Simulation summary

AM05 predicts that A15 Mo₃Al has a cell length a of 4.915 Å. In experiments on Mo3Al (Pm-3n), a = 4.95 Å (A15). r²SCAN+rVV10 predicts that ZrPt (Cmcm) has an E_coh of 7.24 eV per atom. r²SCAN+D4 gives gamma TiAl an elastic stiffness c33 of 172 GPa, an elastic stiffness c44 of 126 GPa and an elastic stiffness c66 of 49.7 GPa. HSE06 gives bixbyite In₂O₃ a ΔEf of -1.65 eV per atom. Experiment gives In2O3 (Ia-3) a formation enthalpy of -221.3 kcal/mol (298 K).